Computed values

compound  space group  system  method  remark  result
otherwise H-covered Si(001)-2×1  -  band of the Ge-H stretch of GeH2 bonded to two Si (the higher in wavenumber of 2 such; one mode per cell) at the reacting site before the step Cl* + H* → HCl(g) (with one atom from each of two neighbouring top atoms that aren't dimerised (SiH-Cl and GeH-H); each site atom also has an outer H), 2.4 nm² cell  r²SCAN+rVV10  -  harmonic wavenumber 2153 cm-1; anharmonic wavenumber (Morse estimate) 2076 cm-1; harmonic wavenumber with D in place of H 1533 cm-1
pristine Ru(0001) slab  -  loss peak (mostly the C-H stretch of CH3 bonded to Ru and Si; the lower in wavenumber of 2 such) in the infrared difference spectrum (after less before, reacting groups only, field normal to the surface, 20 cm-1 line width) of the step Cl* + SiMe3* → SiMe3Cl (earlier: SiMe3Cl dissociates at its bond to Cl), 1.0 nm² cell  r²SCAN+rVV10  such values missed their lab check in r2SCAN+rVV10; the product may have lower forms  harmonic wavenumber 2652 cm-1
pristine Cu(111) slab  -  band of the bend of NH bonded to C and two Cu (the highest in wavenumber of 4 such; one mode per cell) at the reacting site after the step aniline → NHPh* + H* (aniline dissociates at a bond to H), 0.9 nm² cell  rev-vdW-DF2  such values missed their lab check in r2SCAN+rVV10; the product may have lower forms  harmonic wavenumber 1181 cm-1
β-Si₃N₄(0001) with 6.0 NH₂/nm² and 6.0 NH/nm²  -  band of the scissor of NH2 bonded to Si (mixed with the antisymmetric deformation of CH3 bonded to N; one mode per cell) at the reacting site after the step N-H* + SiMe2(NMe2)2 → N-SiMe2(NMe2)* + HNMe2, 1.5 nm² cell  r²SCAN+rVV10  such values missed their lab check in r2SCAN+rVV10; the product may have lower forms  harmonic wavenumber 1534 cm-1; harmonic wavenumber with D in place of H 1151 cm-1
gaseous NH2F⁺  -  doublet, cation of: fluoroamine  ωB97X-D3(BJ)  -  harmonic wavenumber (mode 1 of 6 in ascending order) 530 cm-1; harmonic wavenumber (mode 2 of 6 in ascending order) 1268 cm-1; harmonic wavenumber (mode 3 of 6 in ascending order) 1364 cm-1; harmonic wavenumber (mode 4 of 6 in ascending order) 1595 cm-1; harmonic wavenumber (mode 5 of 6 in ascending order) 3342 cm-1; harmonic wavenumber (mode 6 of 6 in ascending order) 3510 cm-1
α-cristobalite SiO₂(101) with a single-silanol density of 4.9 nm⁻²  -  band of the O-H stretch of hydrogen-bonded OH bonded to Hf and Si (one mode per cell) at the reacting site before the step O-HfCl3* + NH3 → O-HfCl2(NH2)* + HCl (earlier: HfCl4 binds at O-H and loses Cl as HCl), 1.6 nm² cell  rev-vdW-DF2  such values missed their lab check in r2SCAN+rVV10  harmonic wavenumber 3392 cm-1
gaseous HfBr2⁻  -  doublet, anion of: hafnium dibromide  ωB97X-D3(BJ)  -  harmonic wavenumber (mode 1 of 4 in ascending order) 34 cm-1; harmonic wavenumber (mode 2 of 4 in ascending order) 35 cm-1; harmonic wavenumber (mode 3 of 4 in ascending order) 192 cm-1; harmonic wavenumber (mode 4 of 4 in ascending order) 239 cm-1
hydroxylated monoclinic HfO2(-111), with 2.3 terminal OH and 2.3 bridging OH per nm²  -  band of the O-H stretch of OH bonded to two Hf (one mode per cell) at the reacting site after the step O-H* + SiMe3(NMe2) → O-SiMe3* + HNMe2, 1.3 nm² cell  PBEsol  such values missed their lab check in r2SCAN+rVV10; the product may have lower forms  harmonic wavenumber 3632 cm-1
c-BN  -  C-H pair (C_B–Hᵢ), charge +1, C3v symmetry, local vibrational mode: the only one, mainly a stretch of N-H  RPBE at r²SCAN's lattice  rough, as the stretch pulls hard on its neighbours  harmonic wavenumber (96-site cell, one k-point) 2665 cm-1
gaseous PtI2⁻  -  doublet, anion of: platinum diiodide  ωB97X-D3(BJ)  -  harmonic wavenumber (mode 1 of 4 in ascending order) 26 cm-1; harmonic wavenumber (mode 2 of 4 in ascending order) 35 cm-1; harmonic wavenumber (mode 3 of 4 in ascending order) 152 cm-1; harmonic wavenumber (mode 4 of 4 in ascending order) 218 cm-1
4H-SiC  P6₃mc, hexagonal  Cl-P pair (Cl_C–P_C), 4H polytype, charge -1, C1 symmetry, local vibrational mode: the 2nd highest of 2, in a phonon gap  HSE06 at r²SCAN's lattice  its lab check passed, but had no case like this  harmonic wavenumber 648 cm-1
wurtzite GaN  P63mc  B on Ga's site next to F on N's site, charge +2, Cs symmetry, local vibrational mode: the 3rd highest of 9, mostly of atoms other than the defect's B and F  r2SCAN  -  harmonic wavenumber 809 cm-1